Computed values

The point defect C_i in SrNi2Si (space group Pmmn, orthorhombic) was studied in r²SCAN, where its interstitial carbon binding energy equals -1.58 eV, its volume change on inserting one C atom equals 9.2 Å3 and its M_tot(host cell + one C atom) − M_tot(host cell) equals 0.00 μB.

Within r²SCAN, Hf3TiN (space group C2/m, monoclinic) is found to have a mean atomic volume of 18 Å³/atom.

Lu2Sn2O7 (space group Fd-3m) was studied in r²SCAN, at 300 K with vibrations, where its mean atomic volume at T = 300 K (r²SCAN, lattice vibrations included) equals 12.57 Å³/atom.

The point defect H_i in Ag2HgSiSe3S (space group Cm, monoclinic) was studied in the study of a defect (r²SCAN+rVV10, against HSE06's band edges), where its E_form (mid-gap Fermi level, growth conditions favoring the defect) equals 1.13 eV.

Within GGA-PBEsol, Zr35Ti36MnAl36 (space group R-3m, rhombohedral) is found to have a ΔHf of -0.3 eV per atom.

Within r²SCAN, nickel(II) pyrovanadate (space group P2_1/c, monoclinic) is found to have a bulk modulus B0 of 120 GPa.

Ba3Ru2O7 (space group I4/mmm, tetragonal) was studied in r²SCAN, where its contribution of {001} to the surface area of the equilibrium crystal shape (ECS) equals 51 %.

Within r²SCAN+rVV10, Zr2Sb2H (space group C2/m, monoclinic) is found to have a calculated density of 7.40 g/cm^3, an E_hull (compound itself excluded from the hull) of 3 meV per atom, a cohesive energy per atom of 4.77 eV per atom and a N(EF) of 0.45 per eV per atom.